Simulation summary

- monoclinic FeRhSb₆ (space group C2/m, monoclinic): r²SCAN abs(m_spin) on Fe (SOC) 1.57 Bohr magnetons